| Compound | Space group | System | Functional | Remark | Result |
|---|---|---|---|---|---|
| caesium silver bismuth chloride double perovskite | - | (001) plane strained biaxially by -2.4%, remaining dimensions unchanged | r²SCAN+D3(BJ)-ATM | - | lowest optical phonon at the zone centre (negative if imaginary) -32.20 cm⁻¹; mean electronic relative permittivity 4.008; long-wavelength refractive index (mean over directions) 2.002; birefringence (extraordinary less ordinary index) -0.030 |
| CsCdTlF4 | #107 | - | r²SCAN+D3(BJ) | - | lowest optical phonon at the zone centre (negative if imaginary) -55.68 cm⁻¹; mean electronic relative permittivity 2.751; long-wavelength refractive index (mean over directions) 1.659; birefringence (extraordinary less ordinary index) 0.006 |
| Cd2Zn3Se3Te2 | R3m | -1% biaxial strain in the (11-20) plane | PET-OMat-S (machine-learned potential) | - | lowest optical phonon at the zone centre (negative if imaginary) 11.32 cm⁻¹ |
| Li2CaI4 | C2/m | - | LC-ωPBE | - | lowest optical phonon at the zone centre (negative if imaginary) 32.65 cm⁻¹ |
| ScZrAl | #129 | - | HSE06 hybrid DFT | - | lowest optical phonon at the zone centre (negative if imaginary) 98.46 cm⁻¹ |
| K2SrSnS4 | #121 | - | r²SCAN+D3(BJ) | - | lowest optical phonon at the zone centre (negative if imaginary) 70.57 cm⁻¹; mean electronic relative permittivity 4.298; long-wavelength refractive index (mean over directions) 2.073; birefringence (extraordinary less ordinary index) 0.070 |
| MgSn3O4 | #63 | - | DFT (PBEsol) | - | lowest optical phonon at the zone centre (negative if imaginary) -118.3 cm⁻¹ |
| ZrCuAg | #107 | - | DFT (PBEsol) | - | lowest optical phonon at the zone centre (negative if imaginary) 147.4 cm⁻¹ |
| Au3In | #123 | - | DFT (PBEsol) | - | lowest optical phonon at the zone centre (negative if imaginary) 54.94 cm⁻¹; resistivity from phonons at 300 K (in the basal plane) 9.307 μΩ cm; resistivity from phonons at 300 K (along c) 11.54 μΩ cm; electron-phonon coupling constant λ 0.554; electrons' mean free path at 300 K 9.993 nm |
| Ca2RuIrGaSi | #25 | +4.5% shear, axes [010] and [100] | PET-MAD-S 1.6 (machine-learned potential) | - | lowest optical phonon at the zone centre (negative if imaginary) 123.4 cm⁻¹ |
| Sr2CaRuO6 | I4/m | - | HSE06 hybrid DFT | - | lowest optical phonon at the zone centre (negative if imaginary) -48.02 cm⁻¹ |
| Cd2Zn2S3Te | P3m1 | - | DFT (PBEsol) | - | lowest optical phonon at the zone centre (negative if imaginary) 26.29 cm⁻¹ |
| ScMo5 | #12 | - | SevenNet-0 (machine-learned potential) | - | lowest optical phonon at the zone centre (negative if imaginary) 56.38 cm⁻¹ |
| InB4P3As2 | #44 | - | PET-OMAD-S (machine-learned potential) | - | lowest optical phonon at the zone centre (negative if imaginary) 76.78 cm⁻¹ |
| NaAlSe2 | #5 | +2.4% [010] uniaxial strain, lateral dimensions fixed | DFT (PBEsol) | - | lowest optical phonon at the zone centre (negative if imaginary) 48.31 cm⁻¹; mean electronic relative permittivity 2.986; long-wavelength refractive index (mean over directions) 1.728 |
| YRuSi | #129 | at the lattice parameters of YFeSi | DFT (PBEsol) | - | lowest optical phonon at the zone centre (negative if imaginary) 148.3 cm⁻¹ |
| Ba2RuZnO6 | #225 | uniaxial [111] strain of -2% | DFT (PBEsol) | not the ground state | lowest optical phonon at the zone centre (negative if imaginary) 104.1 cm⁻¹ |
| Pt3Pd3Ag3AlIn2 | #35 | - | PET-OMat-S (machine-learned potential) | - | lowest optical phonon at the zone centre (negative if imaginary) 70.15 cm⁻¹ |
| Ba2CuO3 | #71 | +1% [001] uniaxial strain, lateral dimensions fixed | r2SCAN meta-GGA | - | lowest optical phonon at the zone centre (negative if imaginary) 87.81 cm⁻¹ |
| SbS2 | #12 | ε_biax = -1% in the (001) plane | HSE06+D3(BJ) | - | lowest optical phonon at the zone centre (negative if imaginary) 50.13 cm⁻¹ |
| Co2HfSi2 | I4/mmm | +1% biaxial strain in the (110) plane | HSE06 hybrid DFT | - | lowest optical phonon at the zone centre (negative if imaginary) 132.4 cm⁻¹ |
| GaPSe4 | P-42c | - | HSE06+D3 | - | lowest optical phonon at the zone centre (negative if imaginary) 36.92 cm⁻¹ |
| vanadium(IV) oxide(R) | - | - | r2SCAN meta-GGA | - | lowest optical phonon at the zone centre (negative if imaginary) -292.4 cm⁻¹ |
| Ga2Al3P2Sb3 | #160 | under 1.5 GPa pressure | DFT (PBEsol) | - | lowest optical phonon at the zone centre (negative if imaginary) 34.32 cm⁻¹ |